At the DD-r2SCAN level, F on O's site next to Y on Hf's site in HfZrO4 (Pc) (an ordered alloy, in its lowest form at each charge) (remark: its two charges lie on unlike sites or axes; not checked against measurements) shows an E(-2/0) - E_VBM of 5.83 eV, a pressure coefficient of ε(0/-2) − E_V of 15 meV/GPa and a pressure coefficient of E_C − ε(0/-2) of -2 meV/GPa.